Simulation summary

* CoHfO6Y2 (P2_1/c, #14): r2SCAN+U+rVV10 maximum on-site magnetic moment 2.61 μ_B, μ0M 0.00 T, ferromagnetic stabilization energy relative to the lowest competing magnetic order -2 meV per magnetic atom
* Ba2BeO4Sr (P-3c1, #165): r2SCAN+rVV10 mass per unit volume 5.53 g/cm^3, decomposition energy (negative if stable) 22 meV per atom, cohesive energy 5.66 eV atom⁻¹
* GaMg2NaTe4 (I-42m, #121): the study of doping limits (r2SCAN+rVV10, against HSE06's band edges) n-type doping limit below the conduction band minimum 0.94 eV
* KGaPo2 (I4/mcm): DFT-r2SCAN B0 19 GPa
* CuNi4O5 (I4/m, #87): r2SCAN+U B0 201 GPa
* CsCu2PaS4 (C2/m, #12): DFT-HSE06 computed band-gap energy 2.05 eV
* NaSe2Si (P2/m, #10): derived from HSE06, and from the study of doping limits (r2SCAN+rVV10, against HSE06's band edges) energy difference between the n-type and p-type doping limits 1.54 eV
* AsBr3Rb4 (P2_1, #4): DFT-HSE06 computed smallest direct gap 1.30 eV
* Gd2MgZrO6 (R3), (11-20) surface: HSE06, as a correction to r2SCAN (remark: about 0.4 eV less on a face of like energy) HSE06 electron affinity 1.13 eV, ionisation energy calculated with HSE06 7.24 eV
* Ba6F17Li4Mg2N (Cmmm, #65): G₀W₀@r2SCAN computed G₀W₀ quasiparticle band gap 4.19 eV
* Rb2CaO2 (Pbcn): DFT-HSE06 computed smallest direct gap 3.50 eV, computed band gap with SOC 3.50 eV
* IMoNbTe3 (Pmmn, #59): r2SCAN+rVV10 mass per unit volume 7.22 g/cm^3, decomposition energy (negative if stable) 37 meV per atom, cohesive energy 4.06 eV atom⁻¹
* As2CoCu5Se4 (P-6m2, #187): DFT-r2SCAN formation enthalpy -0.04 eV atom⁻¹
* Mg3CdO4 (I4/mmm): DFT-r2SCAN cell volume per atom 10.5 Å3/atom
* GeN4SnZn2(010) surface (Pmn2_1, #31): r2SCAN+rVV10 electron affinity Eea calculated with a semilocal XC functional 4.58 eV, ionization potential (semilocal DFT) 5.61 eV
* Al5CuGa2 (Cmcm, #63): DFT-r2SCAN cell volume per atom 16.3 Å3/atom